Calculated properties

[DFT (r2SCAN)] CsSc₂Zr₂N₅ (space group R3̄m, rhombohedral): ρ_calc = 5.68 g/cm³, signed distance to the hull of all other phases (positive above) = 24 meV per atom, cohesive energy E_c = 6.12 eV atom⁻¹
[HSE06+D3] Cd4(NO3)F7 (space group C2/m): calculated VBM–CBM gap = 3.06 eV
[band alignment (HSE06, as a correction to r²SCAN+rVV10)] BaSrCdMoO6 (space group P21), (001) surface, against: GaAs (remark: from the mean of two faces 2.3 eV apart; about 0.5 eV less on a face of like energy): minimum band offset relative to GaAs (HSE06) = 0.61 eV
[DFT (r2SCAN)] MgNbIrZn(100) (space group F4̄3m, cubic): γ_surf = 2.10 J m-2
[DD-r²SCANH with spin-orbit coupling] BaMgO2 (space group P3121): DD-r²SCANH E_g(min. direct) − E_g(fundamental) = 0.11 eV
[DFT (r2SCAN)] Fe₂Pt₃Al (space group Pmmm, orthorhombic): bulk elastic modulus = 209 GPa
[DFT (r2SCAN)] V₆O₁₃ (hexavanadium tridecaoxide) (space group C2/m, monoclinic), (001) facet: E_vac − E_F = 5.24 eV
[DFT (r2SCAN)] Fe₃As (space group Cmcm, orthorhombic): magnetic moment = 2.00 μ_B/atom
[r²SCAN+rVV10] CdI2-type titanium ditelluride(0001): γ_surf = 0.19 J m-2
[r²SCAN+rVV10] KW₃Te₃(112̄0) (space group P6₃/m, hexagonal): γ_surf = 0.34 J m-2
[DFT (r2SCAN)] Ca₃Pd₁₅Bi₂ (space group P4/mmm, tetragonal): magnetic moment = 0.00 μ_B/atom
[DFT (r2SCAN)] Cd₂Si₃Se₈(001) (space group P4̄, tetragonal) (remark: may be polar): γ_surf = 0.88 J m-2
[DFT (r2SCAN)] ThAl₄ (space group P6/mmm, hexagonal): enthalpy of formation = -0.10 eV atom⁻¹
[DFT (r2SCAN)] quartz-type boron phosphate: magnetic moment = 0.00 μ_B/atom
[DFT (r2SCAN)] SmCoGa5 (space group P4/mmm), (102) surface, no spin: γ_surf = 1.22 J m-2
[RPBE] Sc₂RuSn(110) (space group Fm3̄m, cubic): adsorption energy of atomic nitrogen at the GGA-RPBE level = -1.40 eV